First-principles data

At the TM level, Ru_In (next to 4 P) in In4NP3 [No. 38] (1 in 16) (remark: doubtful: it includes the strain energy of another functional's geometry) shows a substitution energy E_sub of 0.53 eV. According to HSE12, Mg3Pb4Se7(110) [No. 12] (8.0 Å film) has a calculated bandgap of 2.74 eV. According to HSE06+D3, a 2D sheet of ScBi2SbSe6 [No. 8] (2 layers) (remark: doubtful) has an electron affinity (EA) of 5.11 eV. According to DFT (r2SCAN), P_Te in Hf5Te4 [No. 87] (1 in 12) has a substitution energy E_sub of -0.53 eV. At the DFT-PBEsol level, As_C in Al2CS [No. 115] (1 in 8) (remark: doubtful) shows a substitution energy E_sub of -0.41 eV. At the DFT-PBEsol level, V8Mo [No. 139] (remark: without LO-TO splitting) shows a highest-frequency Γ mode without LO–TO splitting of 260 1/cm. At the DFT (r2SCAN) level, Cu_Os in CsCl-type OsSi (1 in 16) shows an a of 2.935 angstrom, an average distance from the dopant site to its 8 nearest neighbors of 2.518 angstrom and a ΔV_atom/V_atom of -0.106 %. At the MACE-MPA-0 (machine-learned potential) level, TiVInC [P63mc] shows a ΔHf of -0.54 eV atom⁻¹. At the WC level, Ti4MoNi(110) [No. 123] (8.7 Å film) shows a DOS within ~0.2 eV of EF of 1.364 states/eV per atom. According to hybrid DFT (HSE06), Ga_Co^{×} in RuCoGaSi [No. 216] (32-atom cell) has a DOS within ~0.4 eV of EF of 0.317 states/eV per atom. At the r2SCAN+D4 level, O_P (next to 4 In) in In2Ga5P3Sb4 [No. 8] (1 in 9) shows a substitution energy E_sub of -0.74 eV. At the AM05 level, SrCa2Al(110) [No. 99] (5.4 Å film) shows a work function φ of 1.66 eV. At the DFT (r2SCAN) level, Y2Pt4InGa3 [No. 115] shows a DOS within ~0.4 eV of EF of 0.467 states/eV per atom. According to PBEsol+DMFT, Ru2Co5(0001) [No. 166] (14.2 Å film) has a largest screened d-shell local moment in the paramagnetic phase of 0.941 Bohr magnetons, a maximum instantaneous local moment of a d shell of 1.685 Bohr magnetons and a ratio of the quasiparticle effective mass to the band mass of 2.244. According to DFT (r2SCAN), MgZn2Se3 [No. 119] has an a of 4.066 angstrom and a cell parameter along the c axis of 17.34 angstrom. At the DFT (LDA) level, V_Ta^{×} in TaNbSi2P2 [No. 99] (24-atom cell, from the pure elements) (remark: doubtful: it includes the strain energy of another functional's geometry) shows an E_form of 4.39 eV.